Computed values

r2SCAN+rVV10 run on monolayer GaInSSe2 in the α-In2Se3 structure (bottom to top: Se-Ga-S-In-Se), AbBaC polar variant clamped to the reference lattice, the reference being the polar form with tetrahedral metal at the bottom (remark: not checked against measurements) finished: energy difference ΔE with respect to the polar phase = 9.56 meV per 5-atom cell